- non-crystalline In-Zn oxide of metal composition In:Zn = 5:1, O atom (neighbours In at 2.17 Å (which has 5 O), In at 2.19 Å (6 O), In at 2.26 Å (5 O), In at 2.28 Å (5 O)), quenched structure 1, no defects, broadening of 1 eV, energy axis shifted so the ZnO peak matches experiment: r2SCAN with a full core hole (remark: not checked against measurements; a learned potential made the glass) oxygen K-edge photoabsorption cross section at peak 1 of 4 1.16 Mb, X-ray absorption cross-section σ at the 2nd of 4 O K-edge peaks 0.65 Mb, O K-edge XANES peak cross-section (peak 3 of 4) 0.76 Mb, O K-edge absorption cross section at the 4th of 4 peaks 0.36 Mb
- orthorhombic ordered Mg0.5Zn0.5O (Pmc21, no. 26), Cd atom occupying a Zn lattice site (Cd(Zn)), ordered structure, atoms exchanged with the bulk elements: rev-vdW-DF2 with HSE06 band edges (remark: not checked against measurements) formation energy (E_F = E_g/2) 1.23 eV, thermodynamically stable charge state at E_F = E_VBM + E_g/2 0.00 e